First-principles data

1. Y8C2BiSb3 (Amm2): HSE06 (remark: doubtful: the smearing may have much effect on the result) alloy formation enthalpy from the I4/mmm parent compounds Y4CSb2 and Y4CBi2 0.460 meV per atom